{"formula": "dissociation of adsorbed Al(N(CH₃)₃) into Al* and N(CH₃)₃* on Ru(0001)", "xc": "r2SCAN+rVV10//rev-vdW-DF2", "remark": "the same calculation in rev-vdW-DF2 missed its lab check", "activation barrier relative to the adsorbed reactant [eV]": 1.29}